Calculated properties

| compound | system | method | remark | result |
|---|---|---|---|---|
| amorphous In-Ga-Zn oxide (In:Ga:Zn = 2:1:1) | In atom (neighbours O at 2.05, 2.12, 2.12 and 2.14 Å; nearest metal Ga at 2.97 Å; 1.92 Å from the defect) at an O vacancy with one H 3.2 Å away (charge 0; as H on metal; the missing O was bonded to 2 Ga and 1 Zn; the metals nearest to the vacant site are Ga at 1.8 Å, In at 1.9 Å, Zn at 1.9 Å, Ga at 3.2 Å and Ga at 3.3 Å) | DFT-r2SCAN | not checked against measurements; a learned potential made the glass; this method's Ga and In couplings were 30 to 70% too small in two measured radicals; the isotropic part lacks core polarization; this form is never the stable one in HSE06 | isotropic ¹¹⁵In hyperfine coupling 717 MHz; principal ¹¹⁵In hyperfine value (smallest in size) 671 MHz; principal ¹¹⁵In hyperfine value (middle in size) 680 MHz; principal ¹¹⁵In hyperfine value (largest in size) 800 MHz |
| InGaZnO4 with an amorphous structure | metal with the most spin at an O vacancy holding one H (charge 0; with one electron trapped on metals) | DFT-r2SCAN | not checked against measurements; a learned potential made the glass; this method's Ga and In couplings were 30 to 70% too small in two measured radicals; the isotropic part lacks core polarization; such forms are almost never the stable ones; most sites may ionize in a larger cell; some sites aren't minima in HSE06; some sites ionize in HSE06; some sites have a separate and much higher structure than the next lower charge's | isotropic ¹¹⁵In hyperfine coupling (mean over 21 sites where that is In) 4369 MHz; isotropic ¹¹⁵In hyperfine coupling (lowest of 21 sites where that is In) 1331 MHz; isotropic ¹¹⁵In hyperfine coupling (highest of 21 sites where that is In) 7693 MHz; scatter (1σ) of the isotropic ¹¹⁵In hyperfine coupling (over 21 sites where that is In) 1820 MHz; isotropic ¹¹⁵In hyperfine coupling (mean over the 3 sites where it's bonded to 3 O and 1 H) 4615 MHz; isotropic ¹¹⁵In hyperfine coupling (mean over the 10 sites where it's bonded to 4 O) 4658 MHz |